1. amorphous InGaZnO4, O atom (bonded to 1 In, 1 Ga and 1 Zn; 3.72 Å from the defect) at interstitial H (charge +1; as a hydroxyl; nearest metals Ga at 2.4 Å, Ga at 2.6 Å, In at 2.7 Å, In at 2.8 Å and In at 2.8 Å): r²SCAN (remark: not checked against measurements; a learned potential made the glass; without the cell's charged background, about 0.2 eV higher per unit of positive charge; with the core hole its sign may differ) initial-state O 1s core-level binding energy shift relative to the O average in the defect-free film 0.01 eV, O 1s binding energy shift in the initial-state approximation, relative to the same atom without the defect 0.09 eV
2. low-cristobalite SiO2 (101) facet terminated by single silanols at 4.9/nm², C atom (in C7H11Ru; bonded to 2 H, C and Ru; one of 2 alike) of the adsorbed product of the step O-H* + Ru(EtCp)(dmpd) → O-Ru(dmpd)* + EtCpH (dmpd = 2,4-dimethylpentadienyl), coverage 0.61 × 10¹⁴ cm⁻²: r2SCAN ΔSCF on r2SCAN+rVV10 geometries (remark: its lab check passed, but had no case like this; the product may have lower forms) BE(C 1s) relative to E_vac of the surface prior to adsorption (single-line experimental calibration) 289.68 eV
3. wurtzite AlN (P63mc), P on Al's site, charge -2, P relaxed off the site: HSE06 (partly with r2SCAN force constants) + T-matrix (remark: not checked against measurements; the defect's scattering is probably a little low; a weak resonance can come from the cell's size) phonon-scattering resonance frequency f_res 3.1 THz
4. polar orthorhombic (Pca21) HfO2 with In on 18.8% of the cation sites and compensating vacancies on 4.69% of the O sites, stress-free, one quasi-random Hf26In6O61 cell, uniform polarization reversal with oxygen crossing the cation planes, through Pbcm: GGA-PBEsol (remark: not checked against measurements) polarisation switching barrier 179.4 meV per formula unit, ΔE between final and initial polarization states, E_final − E_initial, with dopants kept on their original sites -1.3 meV per formula unit, half of the polarisation reversal 2P_s along the c-axis 71.1 μC/cm2
5. oxidative attack by aqueous H2O2 on the Ge–H bond of the Ge model cluster GeH(GeH3)2-H, 1 further explicit water, etchant at 1 mol/L, one-step oxidation: r2SCAN-D4/SMD//B3LYP-D4 (remark: this method missed its lab check; B3LYP-D4 and ωB97M-V disagree, so the saddle may be misplaced; ωB97M-V's barriers for Ge and SiGe are far above those from measured etch rates) ΔG‡(25 °C, largest rise from reactants or any earlier minimum) 86.9 kJ mol⁻¹, log10 of the reaction rate per bond in 1/s from the Eyring equation at 25 °C with 1 M etchant -2.4
6. gaseous Co(CO)2(NO)(PH3), name: dicarbonyl(nitrosyl)(phosphine)cobalt: binary-encounter-Bethe (BEB) theory on Hartree-Fock orbitals with an ωB97M-V threshold (remark: not checked against measurements; its ionization threshold is unsure; Hartree-Fock's electronic state may differ from DFT's; spin-contaminated) total electron-impact ionization cross section at 50 eV 11.8 Å², total electron-impact ionization cross section at 70 eV 13.4 Å², total electron-impact ionization cross section at 100 eV 13.9 Å², total electron-impact ionization cross section at 200 eV 12.2 Å², total electron-impact ionization cross section at 500 eV 7.84 Å², total electron-impact ionization cross section at 1000 eV 4.94 Å²
7. silicon (110) surface, fully hydrogen-terminated with one H per top Si atom, after adsorbing 2.4 HCl per nm², surface unit cell of 1.25 nm²: HSE06//r2SCAN+rVV10 (remark: a rebuilt layer, which a real surface needn't reach; r2SCAN+rVV10 missed its lab check on level shifts) valence band edge of the top half of the slab, referenced to the vacuum level -5.44 eV, E_LUMO − E_vac for the upper half of the slab -3.72 eV
8. gaseous SiH2(NsBu2)⁺, cation of: (di-sec-butylamido)dihydridosilicon: ωB97M-V//ωB97X-D3(BJ) ground-state multiplicity 1
9. Ru(cyclo-CCHCHCHCH)(C2H5)(CO)2 adsorbed on the Ru(0001) surface: RPBE//rev-vdW-DF2 (remark: the same calculation in rev-vdW-DF2 missed its lab check; a ligand is bound by another atom than usual) energy of formation from Ru(s), CH4(g), H2O(g) and H2(g) 11.11 eV
10. α-Al2O3 with a fluorinated (0001) facet carrying bridging fluorine at an areal density of 15.3 nm⁻², surface Al atom (bonded to 3 F and 3 O; 0.8 Å below the surface's top heavy atom; one of 14 alike): r2SCAN ΔSCF on r2SCAN+rVV10 geometries (remark: its lab check passed, but had no case like this; its calibration, in a metal, may not carry over) Al 2p3/2 BE (vs. E_vac, one-point calibration to experiment) 81.78 eV
11. the gas-phase dissociative ionization e⁻ + SiCl(OH) → SiCl⁺ + OH + 2 e⁻: r2SCAN-D4//ωB97X-D3(BJ) (remark: not checked against measurements) 0 K thermochemical limit for the reaction 12.63 eV
12. gas-phase DI channel e⁻ + FeBr2(CO)4 → 2e⁻ + FeBr(CO)4⁺ + Br: B2GP-PLYP-D3(BJ)//ωB97X-D3(BJ) (remark: not checked against measurements; a ground state's spin is unsure) 0 K thermochemical limit for the reaction 10.21 eV